Compound	Space group	System	Functional	Remark	Result
Hf$_{2}$PdSb$_{3}$ (hafnium palladium antimonide)	P-4m2, #115	crystal structure from r2SCAN	PBEsol	-	ballistic conductance per area (across the (001) plane) 0.194 ×10¹⁵ S/m²; ballistic conductance per area (across the (100) plane) 0.474 ×10¹⁵ S/m²; ballistic conductance per area (across the (110) plane) 0.416 ×10¹⁵ S/m²; ballistic conductance per area (across the (101) plane) 0.447 ×10¹⁵ S/m²; ballistic conductance per area (across the (111) plane) 0.407 ×10¹⁵ S/m²
La$_{3}$Ga intermetallic	Pm-3m, #221	crystal structure from r2SCAN	PBEsol	the lattice has imaginary phonons at 295 K in one or more functionals	ballistic conductance per area (across the (001) plane) 0.650 ×10¹⁵ S/m²; ballistic conductance per area (across the (110) plane) 0.670 ×10¹⁵ S/m²; ballistic conductance per area (across the (111) plane) 0.682 ×10¹⁵ S/m²
LiAuSn intermetallic	P6$_{3}$/mmc, #194	crystal structure from r2SCAN	LAK	-	ballistic conductance per area (across the (0001) plane) 0.625 ×10¹⁵ S/m²; ballistic conductance per area (across the (10-10) plane) 0.485 ×10¹⁵ S/m²; ballistic conductance per area (across the (11-20) plane) 0.485 ×10¹⁵ S/m²; ballistic conductance per area (across the (10-11) plane) 0.574 ×10¹⁵ S/m²
D03 Ni$_{3}$Sb	-	crystal structure from r2SCAN	HSE06	the lattice has imaginary phonons at 295 K in one or more functionals	ballistic conductance per area (across the (001) plane) 1.14 ×10¹⁵ S/m²; ballistic conductance per area (across the (110) plane) 1.08 ×10¹⁵ S/m²; ballistic conductance per area (across the (111) plane) 1.12 ×10¹⁵ S/m²
Lu$_{3}$Pt$_{4}$ intermetallic	R-3, #148	crystal structure from r2SCAN	r²SCAN + SOC	-	ballistic conductance per area (across the (0001) plane) 0.293 ×10¹⁵ S/m²; ballistic conductance per area (across the (10-10) plane) 0.273 ×10¹⁵ S/m²; ballistic conductance per area (across the (11-20) plane) 0.275 ×10¹⁵ S/m²; ballistic conductance per area (across the (10-11) plane) 0.292 ×10¹⁵ S/m²
ScGe (scandium monogermanide)	Cmcm, #63	at the r2SCAN equilibrium geometry, lattice constants ordered c < a < b	LAK	-	ballistic conductance per area (across the (001) plane) 0.781 ×10¹⁵ S/m²; ballistic conductance per area (across the (100) plane) 0.226 ×10¹⁵ S/m²; ballistic conductance per area (across the (010) plane) 0.320 ×10¹⁵ S/m²; ballistic conductance per area (across the (110) plane) 0.249 ×10¹⁵ S/m²; ballistic conductance per area (across the (101) plane) 0.582 ×10¹⁵ S/m²; ballistic conductance per area (across the (011) plane) 0.734 ×10¹⁵ S/m²
CaCu5-type Cu$_{5}$La	-	crystal structure from r2SCAN	r2SCAN	-	ballistic conductance per area (across the (0001) plane) 0.915 ×10¹⁵ S/m²; ballistic conductance per area (across the (10-10) plane) 0.587 ×10¹⁵ S/m²; ballistic conductance per area (across the (11-20) plane) 0.599 ×10¹⁵ S/m²; ballistic conductance per area (across the (10-11) plane) 0.842 ×10¹⁵ S/m²
IrGe (iridium germanide)	Pnma, #62	r2SCAN cell and atomic positions, with c > a > b	HSE06	-	ballistic conductance per area (across the (111) plane) 0.728 ×10¹⁵ S/m²